Computed values

Task: estimate the DFT (LDA) result for CuInSn2O6 (space group Amm2).
Answer: magnetic moment per atom 0.0 μ_B/atom

Task: estimate the DFT-PBEsol result for TiVO4 (space group Pmn21) (+1% equibiaxial strain in (001)).
Answer: magnetic moment per atom 0.2 μ_B/atom

Task: estimate the RPBE+U result for gaspéite (NiCO3) (remark: not the ground state).
Answer: magnetic moment per atom 0.4 μ_B/atom

When Y2Co7B3 (P6/mmm) is measured, the saturation moment per atom is 0.11 μB.
Task: estimate the DFT-PBE result for Y2Co7B3 (space group P6/mmm).
Answer: magnetic moment per atom 0.3 μ_B/atom